First-principles data

formula  system  functional  remark  result
bare Si(100), with buckled dimers (p(2×2))  one impact of a neutral 50 eV Ar atom, incident along the normal, on a line that passes 1.31 Å from Si 0.7 Å below the top and 0.90 Å from Si 1.4 Å below the top, slab at 0 K  r²SCAN  not checked against measurements; the slab is thin for this impact; not converged with the k-mesh; one trajectory, not a mean  lasting change in total energy on going from the undisturbed target and free incident particle to the relaxed target plus any departed particles at rest 8.06 eV
clean W(100)  one impact of a neutral 25 eV He atom, 0 K slab, normal-incidence trajectory whose line lies 1.21 Å and 1.58 Å from two W atoms at the top  PBEsol on r2SCAN geometries  not checked against measurements; the slab is thin for this impact; one trajectory, not a mean  lasting energy change of the relaxed slab holding the He and whatever left it, at rest, relative to the untouched slab and the free projectile 5.59 eV
Si₀.₅Ge₀.₅(100)-p(2×2) (clean, buckled dimers)  one impact of a neutral 15 eV Ar atom, at normal incidence, lateral offsets 0.80 Å from Ge at the top and 1.81 Å from Ge 1.5 Å down from the top, surface at 0 K  RPBE on r2SCAN geometries  not checked against measurements; one trajectory, not a mean  lasting change in total energy on going from the undisturbed target and free incident particle to the relaxed target plus any departed particles at rest 0.46 eV
rearranged form of amorphous SiO2 with F  one impact of a neutral 35 eV Ar atom, incident along the normal, aimed at a point 0.1 Å from the highest atom, which is F, on a line that passes 0.10 Å from F 0.8 Å above the top and 1.02 Å from Si 0.4 Å below the top, slab at 0 K  r²SCAN  not checked against measurements; a longer run might end differently; the slab is thin for this impact; one trajectory, not a mean; a learned potential made the glass  lasting change in total energy on going from the undisturbed target and free incident particle to the relaxed target plus any departed particles at rest 4.72 eV
fluorinated monoclinic HfO2(-111), with 18.3 F per nm²  one impact of a neutral 75 eV Ar atom, incident along the normal, on a line that passes 1.14 Å from F 1.0 Å above the top and 1.30 Å from Hf 0.5 Å below the top, slab at 0 K  PBEsol on r2SCAN geometries  not checked against measurements; a longer run might end differently; one trajectory, not a mean  lasting energy change of the relaxed slab holding the Ar and whatever left it, at rest, relative to the untouched slab and the free projectile 2.58 eV
bare Ge(100)-p(2×2) surface with asymmetric dimers  one impact of a neutral 50 eV Ar atom, incident along the surface normal, on a trajectory passing 0.78 Å from the Ge atom 3.0 Å below the top and 1.28 Å from the Ge atom 4.4 Å below the top, substrate at 0 K  PBEsol on r2SCAN geometries  not checked against measurements; not converged with the k-mesh; one trajectory, not a mean  lasting change in total energy on going from the undisturbed target and free incident particle to the relaxed target plus any departed particles at rest 10.48 eV